Simulation summary

Calculations on Pt$_3$In$_2$ (No. 166) with the RPA on formation and cohesion (on PBEsol's orbitals) (remark: from fcc In) yield an E$_f$ (RPA) of -0.52 eV/atom.
With r2SCAN, we obtain for Cu$_4$ThO$_8$ (No. 139) a density ρ of 5.12 g/cc and an E$_{coh}$ per atom of 4.64 eV/atom.
Calculations on Rb2AgTaS4 (Fddd) with HSE06 yield a total magnetic moment per atom of 0.00 μB per atom.
With DD-r2SCANH with spin-orbit coupling, we obtain for CsK$_2$Sc(PO$_4$)$_2$ (No. 164) a difference between the lowest direct and fundamental band gaps (E$_{dir}$ − E$_g$) in DD-r2SCANH of 0.16 eV.